| Crystal | Symmetry | System | Functional | Remark | Result |
|---|---|---|---|---|---|
| cubic Y2O3 | Ia-3 | F on O's site next to Zr on Y's site, charge +1, spin 1/2, on the Y site with 6 O at a mean 2.28 Å, about C1 symmetry, nucleus: Zr with 5 O at 2.06 to 2.25 Å, part of the defect and with the most spin | r2SCAN on HSE06 geometries | hardly checked against measurements for such a metal; much of the isotropic part may be the PAW potential's error; the isotropic part is numerically unsure by about 3 MHz; the orbital term is left out, and may be large; the isotropic part lacks core polarization; in a test radical the isotropic part was over 25% off the all-electron value | isotropic ⁹¹Zr hyperfine coupling a -189 MHz |
| grain-boundary diffusion of Cu in the fcc Ir Σ5 (001) twist boundary | - | - | PBEsol | the same calculation in r2SCAN missed its lab check | migration barrier of the pair of substitutional Cu and a vacancy on Ir sites (along [310]) 1.02 eV; migration barrier of the pair of substitutional Cu and a vacancy on Ir sites (along [-130]) 1.03 eV; migration barrier of the Cu interstitial or interstitialcy (along [310]) 1.25 eV; migration barrier of the Cu interstitial or interstitialcy (along [-130]) 1.25 eV |